optB86b-vdW on r2SCAN geometries gives vacancy-mediated bismuth diffusion in ZrN (space group Fm-3m) (on N's site, paired with a vacancy of N) (remark: the same calculation in r2SCAN missed its lab check) a diffusion activation energy at constant vacancy concentration of 2.87 eV.
r2SCAN meta-GGA predicts that vacancy-mediated potassium diffusion in Al3Ni2 (space group P-3m1) (on Ni's site, paired with a vacancy of Ni) (remark: this method missed its lab check; an upper bound) has a diffusion activation energy at constant vacancy concentration of 0.65 eV.
optB86b-vdW on r2SCAN geometries gives Li migration by the vacancy mechanism in TiSi2 (space group Cmcm) (on Si's site, paired with a vacancy of Si, axes a < c < b) (remark: the same calculation in r2SCAN missed its lab check) a diffusion activation energy at constant vacancy concentration of 0.79 eV.
PBEsol on r2SCAN geometries predicts that Fe migration by the vacancy mechanism in Ru2Al3 (space group I4/mmm) (on Ru's site, paired with a vacancy of Ru) (remark: the same calculation in r2SCAN missed its lab check; an upper bound) has a diffusion activation energy at constant vacancy concentration of 2.95 eV.
optB86b-vdW on r2SCAN geometries predicts that Bi migration by the vacancy mechanism in TiC (space group Fm-3m) (on C's site, paired with a vacancy of C) (remark: the same calculation in r2SCAN missed its lab check) has a diffusion activation energy at constant vacancy concentration of 2.99 eV.
RPBE on r2SCAN geometries gives Sn migration by the vacancy mechanism in Ti2CN (space group I41/amd) (an ordered alloy, on Ti's site, paired with a vacancy of Ti) (remark: the same calculation in r2SCAN missed its lab check) a diffusion activation energy at constant vacancy concentration of 3.75 eV.
r2SCAN meta-GGA gives vacancy-mediated rhenium diffusion in Mo2C (space group Pbcn) (on Mo's site, paired with a vacancy of Mo, axes a < c < b) (remark: this method missed its lab check) a diffusion activation energy at constant vacancy concentration of 2.53 eV.
PBEsol on r2SCAN geometries gives vacancy-mediated osmium diffusion in NbB2 (space group P6/mmm) (on Nb's site, paired with a vacancy of Nb) (remark: the same calculation in r2SCAN missed its lab check) a diffusion activation energy at constant vacancy concentration of 4.83 eV.
PBEsol on r2SCAN geometries gives vacancy-mediated gallium diffusion in TiRu (space group Pm-3m) (on Ru's site, paired with a vacancy of Ru) (remark: the same calculation in r2SCAN missed its lab check; an upper bound) a diffusion activation energy at constant vacancy concentration of 4.06 eV.
r2SCAN meta-GGA gives vacancy-mediated platinum diffusion in TaB2 (space group P6/mmm) (on Ta's site, paired with a vacancy of Ta) (remark: this method missed its lab check; the ideal crystal is unstable in this method) a diffusion activation energy at constant vacancy concentration of 4.61 eV.
optB86b-vdW on r2SCAN geometries predicts that vacancy-mediated bismuth diffusion in Ti5Si3 (space group P63/mcm) (on Ti's site, paired with a vacancy of Ti) (remark: the same calculation in r2SCAN missed its lab check) has a diffusion activation energy at constant vacancy concentration of 2.01 eV.
PBEsol on r2SCAN geometries predicts that vacancy-mediated yttrium diffusion in TiN (space group Fm-3m) (on Ti's site, paired with a vacancy of Ti) (remark: the same calculation in r2SCAN missed its lab check) has a diffusion activation energy at constant vacancy concentration of 3.69 eV.